DFT results

Crystal	Space group	Case	Functional	Remark	Result
cubic scandium sesquioxide	-	diffusion of interstitial As, path: the lowest for long-range travel, charge -1	HSE06 hybrid DFT	not checked against measurements	minimum eigenvalue of ΔPij = Pij(saddle) − ⟨Pij(ground state)⟩, averaged over orientations, P being the elastic dipole tensor (positive for expansion) -4.7 eV; intermediate principal value of the saddle-point elastic dipole tensor relative to the orientation-averaged ground state (positive = expansive) 5.8 eV; maximum eigenvalue of the elastic dipole difference P_saddle − ⟨Pgs⟩, with ⟨ ⟩ the average over orientations (positive = expansive) 12.4 eV
luzonite AlAs4Ga3	P-43m	Pb-on-Al substitution, alloy with ordered site occupancies	HSE06 hybrid DFT	this method missed its lab check on levels	zero-phonon energy for hole capture at a centre of charge 0 1.46 eV; Franck–Condon shift for hole capture at charge 0 0.18 eV; mean phonon energy Eph for capture of a hole by the 0 charge state 24 meV; lower-bound Huang-Rhys factor for capture of a hole by the defect with charge 0 7.8; classical NMP hole-capture barrier (initial charge state 0) 2.23 eV; emission peak energy for radiative hole capture in charge state 0 1.28 eV
β-trisilicon tetranitride	-	Ti-on-Si substitution complexed with a P-on-Si substitution, charge 0, spin 1/2, about C1 symmetry, nucleus: Si with 4 N at 1.68 to 1.74 Å, 3.13 Å from the atom with the most spin	PBEsol on HSE06 geometries	-	Voronoi atomic spin population ρ 0.004 electrons
α-aluminum(III) oxide	-	Os-on-Al substitution, charge +1, spin 1, about C1 symmetry, nucleus: Al with 6 O at 1.83 to 2.00 Å, 2.87 Å from the atom with the most spin	DD-PBE0 on HSE06 geometries	not fully relaxed	²⁷Al quadrupolar coupling constant -2.73 MHz; Voronoi atomic spin population ρ 0.003 electrons